First-principles data

According to r2SCAN meta-GGA, the barium indium oxide Ba8In6O17 [C2/m] has a shear modulus of 36.9 GPa, a Young's modulus of 97.0 GPa, a Poisson ratio of 0.31, a density of 6.22 g/cm³, a hydrostatic bulk modulus of 82.8 GPa and a universal anisotropy index of 0.50.
At the r2SCAN+rVV10 level, CdPdCl4 [P21/c] shows a hole mass (along b) of 1.4 m_e, a hole mass (at 12° from the normal to the bc plane) of 3.9 m_e and a hole mass (at 12° from c) of 15 m_e.
At the r2SCAN shifted to the HSE06 gap level, the cesium palladium mercury hydride Cs2PdHg2H4 [I4/mmm] shows an onset of direct absorption at 10 per μm of 0.87 eV and an efficiency of an ideal solar cell 0.5 μm thick by direct absorption of 24.7 %.
At the r2SCAN+rVV10 level, KMnVTe3 [P21/m] shows an energy above hull of 37 meV/atom, a cohesive energy of 3.57 eV/atom, a density of 4.94 g/cm³ and a formation energy with spin-orbit coupling of -0.755 eV/atom.
According to r2SCAN meta-GGA, V3PdPt4 [Pmmm] has a nearest neighbours (Pt–Pt) of 2.71 Å, a nearest neighbours (V–Pt) of 2.71 Å and a nearest neighbours (Pd–Pt) of 2.74 Å.
According to r2SCAN meta-GGA, HfTi2Pt9 [P4/mmm] has a plasma frequency of 1.99 eV, a rms Fermi velocity of 3.98 ×10⁵ m/s, a resistivity times mean free path of 60.2 ×10⁻¹⁶ Ω m², a lowest plasma frequency of 1.69 eV, a highest plasma frequency of 2.13 eV and a resistivity times mean free path along best axis of 58.3 ×10⁻¹⁶ Ω m².
At the r2SCAN+U level, the nickel plutonium oxide Ni2PuO6 [Pnnm] shows a resistivity times mean free path along worst axis of 174 ×10⁻¹⁶ Ω m² and a spin polarisation of current of 100 %.
According to r2SCAN meta-GGA, ordered Ba0.5Sr0.25Ca0.25 [P2/m] has a states at the Fermi level of 1.06 per eV per atom.